BaMn(SO4)2 [P321] was studied in r2SCAN+U, where its minimum sulfur–oxygen bond distance d_min equals 1.48 Å, its minimum manganese–oxygen bond distance d_min equals 2.17 Å and its minimum barium–oxygen bond distance d_min equals 2.89 Å.
Ca3Zn8Ga [R3m] was studied in DFT-r2SCAN, where its smallest zinc–zinc separation d_min equals 2.68 Å, its minimum zinc–gallium bond distance d_min equals 3.01 Å and its minimum calcium–zinc bond distance d_min equals 3.09 Å.
RbNa2(O2)2 [P1] was studied in DFT-r2SCAN, where its smallest oxygen–oxygen separation d_min equals 1.39 Å, its minimum sodium–oxygen bond distance d_min equals 2.21 Å and its minimum rubidium–oxygen bond distance d_min equals 2.78 Å.
Within r2SCAN+rVV10, K4CeY3S8 [R-3m] is found to have a minimum yttrium–sulfur bond distance d_min of 2.76 Å, a minimum cerium–sulfur bond distance d_min of 2.84 Å and a minimum potassium–sulfur bond distance d_min of 3.13 Å.
Zr4AlC2P [P-6m2] was studied in DFT-r2SCAN, where its minimum zirconium–carbon bond distance d_min equals 2.32 Å, its minimum zirconium–phosphorus bond distance d_min equals 2.66 Å and its minimum zirconium–aluminum bond distance d_min equals 3.03 Å.
Within r2SCAN+rVV10, C5H12ClNO [P2_1/c] is found to have a minimum hydrogen–oxygen bond distance d_min of 0.98 Å, a minimum hydrogen–nitrogen bond distance d_min of 1.03 Å, a minimum carbon–hydrogen bond distance d_min of 1.09 Å and a minimum hydrogen–chlorine bond distance d_min of 2.13 Å.
Within DFT-r2SCAN, MnRuRhGa [F-43m] is found to have a minimum manganese–rhodium bond distance d_min of 2.60 Å and a minimum ruthenium–gallium bond distance d_min of 2.60 Å.
Within DFT-r2SCAN, Cs3NaOs2O9 [P6_3/mmc] is found to have a minimum osmium–oxygen bond distance d_min of 1.79 Å, a minimum sodium–oxygen bond distance d_min of 2.50 Å and a minimum cesium–oxygen bond distance d_min of 3.12 Å.
Within DFT-r2SCAN, CrPt5P [P4/mmm] is found to have a minimum platinum–phosphorus bond distance d_min of 2.43 Å and a minimum chromium–platinum bond distance d_min of 2.76 Å.
FeNi3 [I4/mmm] was studied in DFT-r2SCAN, where its minimum iron–nickel bond distance d_min equals 2.48 Å and its smallest nickel–nickel separation d_min equals 2.48 Å.
Within r2SCAN+rVV10, Tc2O3Cl4 [C2/m] is found to have a minimum technetium–oxygen bond distance d_min of 1.82 Å and a minimum technetium–chlorine bond distance d_min of 2.27 Å.
Zr4Co2Zn5 [P2/m] was studied in DFT-r2SCAN, where its smallest zinc–zinc separation d_min equals 2.51 Å, its minimum zirconium–cobalt bond distance d_min equals 2.55 Å and its minimum cobalt–zinc bond distance d_min equals 2.59 Å.
Within r2SCAN+rVV10, Rb2KCd2Cl7 [I4/mmm] is found to have a minimum cadmium–chlorine bond distance d_min of 2.56 Å, a minimum rubidium–chlorine bond distance d_min of 3.22 Å and a minimum potassium–chlorine bond distance d_min of 3.56 Å.
FeNi5P [P4/mmm] was studied in DFT-r2SCAN, where its minimum nickel–phosphorus bond distance d_min equals 2.22 Å, its minimum iron–nickel bond distance d_min equals 2.50 Å and its smallest nickel–nickel separation d_min equals 2.50 Å.
Within DFT-r2SCAN, ThZrF8 [P21/c] is found to have a minimum zirconium–fluorine bond distance d_min of 2.02 Å and a minimum thorium–fluorine bond distance d_min of 2.28 Å.
YPd2Zn [Pmmn] was studied in DFT-r2SCAN, where its minimum palladium–zinc bond distance d_min equals 2.62 Å and its minimum yttrium–palladium bond distance d_min equals 2.93 Å.